Simulation summary

- ZrO2:Sm (Pca2₁, 18.8% cation-site substitution, 4.69% of O sites vacant for charge balance), zero external stress, one Zr26Sm6O61 SQS supercell, one domain, index 1 for the long axis and 3 for the polar axis, pointing along P relative to fluorite: PBEsol (remark: not checked against measurements; the polar phase is strongly distorted) elastic constant C44 62 GPa, elastic constant C55 55 GPa, elastic constant C66 68 GPa
- polar orthorhombic (Pca21) ZrO2 with Ga on 6.25% of the cation sites, Sc on 6.25% of the cation sites and compensating vacancies on 3.12% of the O sites, stress-free, one quasi-random Zr28Ga2Sc2O62 cell, single domain, axis 1 the long one and 3 along the polarization as counted from fluorite: PBEsol (remark: not checked against measurements; the polar phase is strongly distorted) elastic constant C44 57 GPa, elastic constant C55 51 GPa, elastic constant C66 83 GPa
- polar orthorhombic (Pca21) ZrO2 with uncompensated vacancies on 1.56% of the O sites, (001) film at 0% biaxial strain, Zr32O63 cell, single domain, axis 1 the long one and 3 along the polarization as counted from fluorite: LDA (remark: not checked against measurements) elastic constant C44 86 GPa, elastic constant C55 94 GPa, elastic constant C66 131 GPa
- HfO2:Cd (Pca2₁, 3.12% cation-site substitution, 1.56% of O sites vacant for charge balance), zero external stress, one Hf31CdO63 SQS supercell, one domain, index 1 for the long axis and 3 for the polar axis, pointing along P relative to fluorite: LDA (remark: not checked against measurements) elastic constant C44 89 GPa, elastic constant C55 93 GPa, elastic constant C66 131 GPa
- Hf0.5Zr0.5O2 (polar orthorhombic, Pca2_1) with Al on 6.25% of cation sites and O-site vacancies of which 1.56% of O sites are compensating and 3.12% uncompensated, zero external stress, one Hf15Zr15Al2O61 SQS supercell, one domain, index 1 for the long axis and 3 for the polar axis, pointing along P relative to fluorite: HSE06 (remark: not checked against measurements) elastic constant C44 75 GPa, elastic constant C55 52 GPa, elastic constant C66 104 GPa
- polar orthorhombic (Pca21) HfO2 with Ti on 6.25% of the cation sites, (001) film at -3% biaxial strain, one quasi-random Hf30Ti2O64 cell, single domain, axis 1 the long one and 3 along the polarization as counted from fluorite: r2SCAN (remark: not checked against measurements) elastic constant C44 100 GPa, elastic constant C55 110 GPa, elastic constant C66 164 GPa
- ZrO2 (Pca2₁) doped with Ti at 3.12% of the cation sublattice, zero external stress, one Zr31TiO64 SQS supercell, one domain, index 1 for the long axis and 3 for the polar axis, pointing along P relative to fluorite: PBEsol (remark: not checked against measurements) elastic constant C44 80 GPa, elastic constant C55 80 GPa, elastic constant C66 118 GPa
- polar orthorhombic (Pca21) HfO2 with La on 12.5% of the cation sites and Nb on 12.5% of the cation sites, stress-free, one quasi-random Hf24La4Nb4O64 cell, single domain, axis 1 the long one and 3 along the polarization as counted from fluorite: r2SCAN+rVV10 (remark: not checked against measurements) elastic constant C44 81 GPa, elastic constant C55 68 GPa, elastic constant C66 109 GPa
- polar orthorhombic (Pca21) ZrO2 with Sn on 25% of the cation sites, stress-free, one quasi-random Zr24Sn8O64 cell, single domain, axis 1 the long one and 3 along the polarization as counted from fluorite: r2SCAN (remark: not checked against measurements) elastic constant C44 82 GPa, elastic constant C55 28 GPa, elastic constant C66 91 GPa
- Pca21-phase ZrO2 doped with 6.25% La and 3.12% Si (cation-site basis) and containing 1.56% compensating O vacancies (O-site basis), zero external stress, one Zr29La2SiO63 SQS supercell, one domain, index 1 for the long axis and 3 for the polar axis, pointing along P relative to fluorite: r2SCAN (remark: not checked against measurements; the polar phase is strongly distorted) elastic constant C44 34 GPa, elastic constant C55 42 GPa, elastic constant C66 72 GPa
- polar orthorhombic (Pca21) ZrO2 with Ce on 12.5% of the cation sites, with the dopants filling adjacent cation planes in turn, normal to the polar phase's c axis, stress-free, Zr28Ce4O64 cell, single domain, axis 1 the long one and 3 along the polarization as counted from fluorite: HSE06 (remark: not checked against measurements) elastic constant C44 83 GPa, elastic constant C55 68 GPa, elastic constant C66 106 GPa
- HfO2:Sr (Pca2₁, 3.12% cation-site substitution, 1.56% of O sites vacant for charge balance), (001) film with ε_xx = ε_yy = -2% in the film plane, one quasirandom Hf31SrO63 supercell, monodomain, index 1 for the long axis, index 3 for the polarization direction relative to fluorite: r2SCAN+rVV10 (remark: not checked against measurements) elastic constant C44 99 GPa, elastic constant C55 102 GPa, elastic constant C66 143 GPa
- ZrO2:Y (Pca2₁, 6.25% cation-site substitution, 1.56% of O sites vacant for charge balance), (111) film with ε_xx = ε_yy = 0% in the film plane, one quasirandom Zr30Y2O63 supercell, monodomain, index 1 for the long axis, index 3 for the polarization direction relative to fluorite: r2SCAN+rVV10 (remark: not checked against measurements) elastic constant C44 81 GPa, elastic constant C55 77 GPa, elastic constant C66 111 GPa
- polar orthorhombic (Pca21) HfO2 with Gd on 6.25% of the cation sites and compensating vacancies on 1.56% of the O sites, stress-free, one quasi-random Hf30Gd2O63 cell, single domain, axis 1 the long one and 3 along the polarization as counted from fluorite: r2SCAN (remark: not checked against measurements) elastic constant C44 90 GPa, elastic constant C55 80 GPa, elastic constant C66 119 GPa
- Hf0.5Zr0.5O2 in the polar orthorhombic Pca2_1 phase, (101) film with ε_xx = ε_yy = +2% in the film plane, one quasirandom Hf16Zr16O64 supercell, monodomain, index 1 for the long axis, index 3 for the polarization direction relative to fluorite: LDA (remark: not checked against measurements) elastic constant C44 83 GPa, elastic constant C55 81 GPa, elastic constant C66 121 GPa
- Hf0.5Zr0.5O2 (Pca2₁) doped with Ce at 6.25% of the cation sublattice, (111) film with ε_xx = ε_yy = -2% in the film plane, one quasirandom Hf15Zr15Ce2O64 supercell, monodomain, index 1 for the long axis, index 3 for the polarization direction relative to fluorite: LDA (remark: not checked against measurements) elastic constant C44 89 GPa, elastic constant C55 98 GPa, elastic constant C66 136 GPa